First-principles data

Calculations on a Cu_Ga center in a-Ga40O60 (site-averaged) with DFT-HSE06 (remark: this method missed its lab check; a learned potential made the glass) yield a vertical level below conduction band (charge -2 to -1) of 1.51 eV.